Computed values

We ran r2SCAN-D4//ωB97X-D3(BJ) on the bimolecular gas-phase abstraction step SiCl3 + HfF4 → SiCl3F + HfF3 (remark: the same calculation in ωB97M-V missed its lab check on activation energies; the saddle lies below the separated products; part of the path wasn't followed, so the barrier may be higher; strong spin-orbit coupling is left out) and found that its transition-state enthalpy at 298 K (relative to the separated reactants, doublet path) is 15.2 kJ/mol.
When BH3 adsorbed on Ru(0001) with an Cl precoverage of 6.9 nm⁻² (supercell area of 1.02 nm²) is calculated with rev-vdW-DF2 (remark: this method missed its lab check on clean surfaces), the adsorbate binding energy (negative = attractive) is -1.58 eV and the ΔΔE_ads vs. clean surface (positive = weaker binding) is 1.42 eV.
When the reaction SiH3N(CH3)2* → SiH2N(CH3)2* + H* on Si-terminated tetragonal WSi2(112) precovered with 9.6 CO per nm² (1.24 nm² cell) is calculated with RPBE//rev-vdW-DF2 (remark: the layer has a lower arrangement that the search missed; the barrier may be far too high, as the path may not begin at the reactant's lowest pose; the saddle has no imaginary mode on a rigid slab; the surface itself rearranges; counts from the reactant's rearranged layer; the search may have missed a lower arrangement of the layer; may include a further rebuilding of the surface; the layer is metastable; any barrier to entering the layer is left out), the ETS relative to the gas-phase reactant is 0.96 eV.
We ran RPBE//rev-vdW-DF2 on the reaction cyclo[CH2CH2CH2CHCH]* → cyclo[CH2CH2CHCHCH]* + H* on Si-terminated ZrSi2(021) (axes c < a < b) and found that its barrier height from the adsorbed reactant to the transition state is 1.30 eV and its ETS relative to the gas-phase reactant is 1.03 eV.
We ran B3LYP-D4/C-PCM on the first transition state in the aqueous oxidation of the Ge-Si bond of Ge(OH)2-Si on an edge of a ten-atom cage cut from silicon and capped with H, as on a (100) face, with Si elsewhere (a cluster model of SiGe) by peracetic acid (3 further explicit waters, etchant at 1 mol/L, multistep oxidation; at this point: Si-O forms) and found that its Ge–Si_LG distance (LG: leaving group) is 2.398 Å and its unsigned wavenumber of the imaginary mode is 94 1/cm.
When an O atom (bonded to 3 In and 1 Zn; 3.02 Å from the defect) at an O vacancy holding one H (charge +1; as H on metal; the missing O was bonded to 2 In and 1 Zn; nearest metals Zn at 1.9 Å, In at 2.2 Å, In at 2.6 Å, Zn at 2.7 Å and In at 3.3 Å) in amorphous In-Zn oxide (In:Zn = 5:1) is calculated with DFT (r2SCAN) (remark: such values missed their lab check; a learned potential made the glass; includes a lasting rearrangement of the glass), the nuclear quadrupole coupling constant C_Q of ¹⁷O is 2.72 MHz and the ηQ is 0.53.
We ran transition-state theory on RPBE//r2SCAN+rVV10 on the reaction Y-O-H* + InMe3 → Y-O-InMe2* + CH4 (next cycle's ligand exchange; following O-H* + YCp3 → O-Y(C5H5)2* + CpH and then O-Y(C5H5)2* + H2O → O-Y(C5H5)(OH)* + CpH and then O-Y(C5H5)(OH)* + H2O → O-Y(OH)2* + CpH; the grafted Y is bonded to three O and one OH of the surface) on (101) face of α-cristobalite (SiO2) bearing 4.9 single silanols (≡Si–OH) per square nanometre (cell area 1.63 nm²) (remark: r2SCAN+rVV10 missed its lab check on barriers; a surface group had already gained or lost an atom, unlike in the equation; the reference surface relaxed to a lower form; the starting fragment isn't quite the equation's) and found that its decadic logarithm of the rate of passage over the barrier (s⁻¹ per empty site) starting from gas at 1 Torr and 100 °C is -14.1, its decadic logarithm of the rate of passage over the barrier (s⁻¹ per empty site) starting from gas at 1 Torr and 200 °C is -11.2, its decadic logarithm of the rate of passage over the barrier (s⁻¹ per empty site) starting from gas at 1 Torr and 300 °C is -9.4 and its decadic logarithm of the rate of passage over the barrier (s⁻¹ per empty site) starting from gas at 1 Torr and 400 °C is -8.0.
When substitutional Sc on the Li site (Sc_Li) in rhombohedral LiNbO3 [#161] is calculated with r2SCAN with HSE06 band edges (remark: a further charge may be stable), the most positive stable charge state is 2 e and the lower end of the stable charge-state range is 1 e.
We ran TASK on an As vacancy with added H near the interface of Al2O3 on As-terminated In0.5Ga0.5As(001) (1.1 Å into the In0.5Ga0.5As from interface 1, the upper As-terminated (001) face of In0.5Ga0.5As against Al2O3) (remark: one site in one model; a metastable level in HSE06; the same calculation in HSE06 missed its lab check) and found that its thermodynamic charge-state transition energy (+2/+1) from the valence band top of In0.5Ga0.5As is 0.59 eV.
We ran r2SCAN+rVV10 on ZnO, layered hexagonal, buckling suppressed by constraint, cation-site dopants Li (16.7%) and Al (16.7%) (zero stress, one Zn32Li8Al8O48 special quasirandom structure (SQS)) (remark: not checked against measurements) and found that its energy above the wurtzite phase is 67.2 meV per formula unit.
When an Al–B defect pair (Al_Si–B_C) in 4H-SiC (4H polytype, charge -1, spin 1/2, on the hexagonal site of Si and the quasi-cubic site of C, about Cs symmetry, nucleus: B with 3 Si at 1.91 Å and 1 Al at 2.12 Å, part of the defect and with the most spin) is calculated with hybrid DFT (HSE06) (remark: in a test radical the isotropic part was over 25% off the all-electron value), the principal ¹¹B hyperfine coupling constant of smallest magnitude is -11.1 MHz, the intermediate-magnitude principal value of the ¹¹B hyperfine tensor is -11.5 MHz, the largest-magnitude principal value of the ¹¹B hyperfine tensor is 82.1 MHz and the core polarisation term of the ¹¹B isotropic HFCC is -40.9 MHz.
When the etch step (*N)2SiF2 + HF(g) → (*N)SiF3 + *NH (HF breaking the Si-N back bond; once the site has reacted with 1 HF; the site also has a dative bond to *NH2) on β-Si3N4(0001) with 6.0 NH2 and 6.0 NH per nm² (1.50 nm² cell) is calculated with RPBE//r2SCAN+rVV10 (remark: r2SCAN+rVV10 missed its lab check on barriers; a higher saddle may lie on the way), the reaction barrier with respect to the adsorbed reactant is 1.57 eV, the energy of the TS referenced to the separated reactants is 1.02 eV and the reverse activation energy is 1.48 eV.
When the reaction CHC* → C2* + H* on Ru/Si-terminated CsCl-type RuSi(110) precovered with 14.4 Si per nm² (0.97 nm² cell) is calculated with rev-vdW-DF2 (remark: this method missed its lab check on clean surfaces' barriers; the surface itself rearranges; the barrier may be too high, as the path starts above the reactants' lowest state), the reverse barrier referenced to the products adsorbed separately is 1.32 eV.
When the reaction Ta(HCl)NCl3* → TaNCl3* + HCl* on N-terminated ε-TaN(10-11) is calculated with harmonic transition-state theory on RPBE//rev-vdW-DF2 (remark: a reactant or product has no intact minimum), the base-10 logarithm of the forward reaction rate constant in s⁻¹ at 200 °C is 13.0, the base-10 logarithm of the forward reaction rate constant in s⁻¹ at 300 °C is 13.1 and the base-10 logarithm of the forward reaction rate constant in s⁻¹ at 400 °C is 13.1.
When substitutional Mn on the Ge site (Mn_Ge) in α-quartz GeO2 [#152] is calculated with DFT (r2SCAN), the r_min(Mn–O), charge state q = +2 is 1.65 Å, the Mn off-site displacement, q = +2 is 0.07 Å, the r_min(Mn–O), charge state q = +1 is 1.69 Å, the Mn off-site displacement, q = +1 is 0.05 Å, the r_min(Mn–O), charge state q = 0 is 1.76 Å and the Mn off-site displacement, q = 0 is 0.08 Å.
When the recoil ejection of H from the surface of clean Si(100)-p(2×2) buckled-dimer surface after addition of 1.7 HBr per nm² (1.18 nm² slab at 0 K, H launched along the outward normal from 0.64 Å below the top atom, 1 bond to substrate Si) is calculated with DFT (r2SCAN) (remark: this method missed its lab check on differences between elements' cohesive energies), the vertical dissociation energy for removing a neutral hydrogen atom at fixed geometry is 3.50 eV.